Calculated properties

crystal, case, functional, remark, result
N₂H₄* dissociation to 2 NH₂* on Mo(110) pre-covered with 8.0 O atoms/nm², 1.12 nm² cell, harmonic transition-state theory on r2SCAN+rVV10//rev-vdW-DF2, the same calculation in rev-vdW-DF2 missed its lab check on clean surfaces' barriers; any barrier to entering the layer is left out, "log10 of the reactive uptake coefficient at 300 °C, excluding site blocking by the layer 0.0"
reaction Ru(acac)2(CO)2* → Ru(acac)(CO)2* + acac* on Ru(0001) precovered with 7.5 H per nm², "1.59 nm² cell, acac: acetylacetonate", harmonic transition-state theory on RPBE//rev-vdW-DF2, "any barrier to entering the layer is left out; the saddle is mainly another motion than the bond's breaking; may be too fast, as any rise to the separated fragments isn't counted", "log10 of the reactive uptake coefficient at 300 °C, excluding site blocking by the layer -21.6"
the reaction NH3* → NH2* + H* on Rh(111) precovered with 1.3 acac per nm², "1.57 nm² cell, acac: acetylacetonate", harmonic transition-state theory on optB88-vdW//rev-vdW-DF2, the same calculation in rev-vdW-DF2 missed its lab check on clean surfaces' barriers; any barrier to entering the layer is left out, "log10 of the reactive uptake coefficient at 300 °C, excluding site blocking by the layer -3.2"
reaction Al(hfac)I2* → AlI2* + hfac* on Al-terminated θ-CuAl2(001), hfac: hexafluoroacetylacetonate, harmonic transition-state theory on optB88-vdW//rev-vdW-DF2, the same calculation in rev-vdW-DF2 missed its lab check on barriers, log10 of the reactive sticking probability at 300 °C 0.0